formula & space group & method & result & measured \\
\hline
tetragonal intermetallic RuZn$_{3}$ & #139 & r²SCAN & density 9.11 g/cm³; cohesive energy 2.79 eV/atom; states at Fermi level 0.393 per eV per atom & - \\
monoclinic thallium holmium tungsten oxide (TlHoW$_{2}$O$_{8}$) & #15 & r²SCAN & density 9.05 g/cm³; energy above competing phases -37 meV/atom & - \\
cubic iron titanium nitride (FeTiN$_{2}$) & #227 & revTPSS & density 5.77 g/cm³; states at Fermi level 0.30 per eV per atom & - \\
MgSeO4·2H2O & I-43d & r²SCAN & density 2.84 g/cm³; energy above competing phases 48 meV/atom; cohesive energy 3.83 eV/atom & - \\
LiZnSi & P-6m2 & r²SCAN & density 3.66 g/cm³; energy above competing phases 20 meV/atom; cohesive energy 2.77 eV/atom; states at Fermi level 0.14 per eV per atom & - \\
cubic intermetallic TiRh$_{2}$Zn & #225 & r²SCAN & density 9.59 g/cm³; energy above competing phases -95 meV/atom; cohesive energy 5.12 eV/atom; states at Fermi level 0.11 per eV per atom & - \\
cubic calcium oxide (CaO$_{2}$) & #205 & r2SCAN+rVV10 & density 3.05 g/cm³; energy above competing phases 76 meV/atom; cohesive energy 4.79 eV/atom & CaO2 (I4/mmm): density 3.23 g/cm³ \\
orthorhombic NbRbTeO$_{6}$ & #46 & r²SCAN & density 4.89 g/cm³; cohesive energy 5.00 eV/atom & - \\
NaCu5Cd2Ga4 & P4/mbm & r²SCAN & density 7.48 g/cm³; energy above competing phases 88 meV/atom; cohesive energy 2.88 eV/atom; states at Fermi level 0.18 per eV per atom & - \\
monoclinic scandium hafnium carbide (Sc$_{3}$Hf$_{3}$C$_{5}$) & #12 & r²SCAN & density 7.82 g/cm³; energy above competing phases 84 meV/atom; cohesive energy 7.09 eV/atom; states at Fermi level 0.09 per eV per atom & - \\
tetragonal Ba$_{2}$Na$_{2}$CsH$_{4}$I$_{2}$Cl & #139 & r²SCAN & density 3.86 g/cm³; cohesive energy 2.84 eV/atom & - \\
trigonal rubidium hafnium phosphide (RbHf$_{2}$P$_{3}$) & #164 & r²SCAN & density 6.53 g/cm³; cohesive energy 5.07 eV/atom; states at Fermi level 0.137 per eV per atom & - \\